Simulation summary

| Crystal | System | Theory | Remark | Ta 4f7/2 CLS relative to the substrate component [eV] |
|---|---|---|---|---|
| TaN(100) (cubic, clean, distorted) | surface Ta atom (bonded to 5 N, and to In of the adsorbate; 0.7 Å below the adsorbate-free surface's top heavy atom) beside reacted InCl3 (split into Cl2In (on Ta) and Cl (on Ta)), adsorbed at an areal density of 0.65/nm² | PBEsol ΔSCF on r2SCAN+rVV10 geometries | its lab check passed, but had no case like this; the thin slab distorts; the surface is metastable, as it has a lower form; the slab is probably too thin, so it may be 0.4 eV off; other products may be lower | -0.24 |